Simulation summary

Formula, Case, Theory, Remark, ¹⁷O quadrupolar coupling constant C_Q [MHz]
amorphous InGaZnO4, "O atom (bonded to 1 In, 1 Ga and 1 Zn; 2.63 Å from the defect) at an O vacancy holding one H (charge -1; as H on metal; the missing O was bonded to 2 Ga and 1 Zn; nearest metals In at 2.0 Å, In at 2.1 Å, In at 2.4 Å, Ga at 2.8 Å and Ga at 3.5 Å)", HSE06 on r2SCAN geometries, "such values missed their lab check; a learned potential made the glass; it may ionize in a larger cell; metals trap two of the electrons, and in HSE06 such forms are almost never as stable as charge +1", 5.98